{"formula": "Co3MnO14Y4", "sg": "R-3m", "xc": "r2SCANh", "calculated least direct gap [eV]": 2.08, "density [g/cm³]": 5.72, "energy above competing phases [meV/atom]": 46}
{"formula": "InBrF2", "sg": "Cmcm", "xc": "HSE06", "calculated least direct gap [eV]": 2.58}
{"formula": "vanadium monoxide (VO)", "sg": "P42/mmc", "xc": "r2SCAN+U", "calculated least direct gap [eV]": 0.67}
{"formula": "lithium iron fluorosulfate (LiFe(SO4)F)", "sg": "P21/c", "xc": "r2SCAN+U", "calculated least direct gap [eV]": 3.49}
{"formula": "BiCsMoSe5", "sg": "P1", "xc": "r2SCAN", "calculated least direct gap [eV]": 0.50}
{"formula": "magnesium metaborate (MgB2O4)", "sg": "C2/c", "xc": "HSE06", "calculated least direct gap [eV]": 9.00}
{"formula": "SrLaTiMoO6", "sg": "Pmmm", "xc": "HSE06", "calculated least direct gap [eV]": 1.54}
{"formula": "PRhS", "sg": "Pca21", "xc": "HSE06", "calculated least direct gap [eV]": 2.54}
{"formula": "Al2O3", "sg": "Cc", "experiment": "Al2O3 (α (sapphire), R-3c): band gap = 8.8 eV", "xc": "HSE06", "calculated least direct gap [eV]": 5.80}
{"formula": "Fe2O2(OH)", "sg": "P1", "xc": "r2SCAN+U+rVV10", "calculated least direct gap [eV]": 1.29}
{"formula": "AuCs5Sn4", "sg": "R-3", "xc": "r2SCANh", "calculated least direct gap [eV]": 1.34, "calculated band gap with spin-orbit coupling [eV]": 1.24, "density [g/cm³]": 4.24, "energy above competing phases [meV/atom]": 79}
{"formula": "GeO5RuSr", "sg": "C2/c", "xc": "HSE06", "calculated least direct gap [eV]": 2.00}